First-principles data

Compound & Space group & measured & Method & m$_e$* [mₑ] \\
\hline
Mg8Sn3Ge & Pm-3m & Mg2Sn0.75Ge0.25 (alloy, Fm-3m): electron mass 3.5 m_e (polycrystal, 298 K, density-of-states, Sb-doped n-type, Seebeck and Hall) & r2SCAN meta-GGA & 0.31 \\
PbU$_3$O$_8$ & P-1 & - & r²SCAN+U & 8.80 \\